First-principles data

bixbyite In<sub>2</sub>O<sub>3</sub> (space group No. 206), Fe incorporated on the In sublattice (site 1 of 2), on 1 of 16 sublattice sites / r²SCAN / ΔE<sub>sub</sub>: 0.96 eV
GaInN<sub>3</sub>Sc (space group No. 156), Cd incorporated on the Sc sublattice (site 2 of 2), on 1 of 6 sublattice sites / r²SCAN / ΔE<sub>sub</sub>: 6.08 eV
FeB-type BTi, O incorporated on the B sublattice, on 1 of 16 sublattice sites / r²SCAN / ΔE<sub>sub</sub>: -1.52 eV
Pd<sub>3</sub>SiSr (space group No. 12), Ag incorporated on the Pd sublattice (12-fold site), on 1 of 18 sublattice sites / r2SCAN+SOC (remark: doubtful: it includes the strain energy of another functional's geometry) / ΔE<sub>sub</sub>: 0.93 eV